{"formula": "Nb3Bi4LiO14", "sg": "C2/c", "case": "+1.5% shear strain between [001] and [010]", "xc": "LDA", "me* [m0]": 1.13}
{"formula": "Al3Fe2", "sg": "I4/mmm", "xc": "r2SCAN+rVV10", "remark": "doubtful", "density of states N(E) averaged over approximately EF ± 0.2 eV [states/eV per atom]": 0.832}